optB88-vdW//rev-vdW-DF2 run on the reaction Hf(N(CH3)2)3(NH2)* → Hf(N(CH3)2)3(NH)* + H* on Hf/N-terminated HfN(100) (remark: the same calculation in rev-vdW-DF2 missed its lab check) finished: activation barrier from the adsorbed reactant = 1.27 eV